DFT results

Nb2N [#162], F_i diffusion, fastest direction, in the (001) plane, at 1 bar F2, assuming a dilute solution and no compound formation
functional: PBEsol + harmonic transition-state theory on rescaled r2SCAN geometries and vibrations
remark: not checked against measurements; one hop wasn't confirmed by a DFT saddle, so a barrier may be higher; beyond the dilute limit, so only a formal value
base-10 logarithm of the permeability in atoms per meter per second at 100 °C: 14.5

a-HfO2/1L-MoS2 heterostructure, Mo atom (bonded to 5 S at 2.37 to 2.40 Å; 2.3 Å from the defect's centre; 3.0 Å into the monolayer MoS2 from the other interface) at an S vacancy (charge -2; spin moment 2 μB; 1.5 Å into the monolayer MoS2 from the interface) in a stack
functional: PBEsol ΔSCF on HSE06+D3(BJ) geometries
remark: atoms' shifts narrowly missed their lab check; one small model of the interface
ΔEB^initial(Mo 3d) vs. the same atom without the defect: -1.26 eV
ΔEB^final(Mo 3d), screening term only, vs. the same atom without the defect: -0.04 eV